At the HSE06 level, C2 Sc2 W1 (space group C2/c) shows a calculated energy gap of 0.00 eV.